First-principles data

Cs2C2O4 (Pbam) / r2SCAN+rVV10 / mass density: 4.06 g/cm^3 / formation energy ΔE_cp relative to the most competing phases: 32 meV atom⁻¹ / cohesive energy: 5.26 eV atom⁻¹
Ti4TaGe3 (titanium tantalum germanide) (I4/mcm) / r²SCAN / modulus of elasticity in shear: 75 GPa / Young's modulus E: 192 GPa